Calculated properties

At the GGA-PBEsol level, Rb2Ag2ZrSe4 (space group C222) (at 1 GPa) shows an atomic volume of 28 Å³ per atom.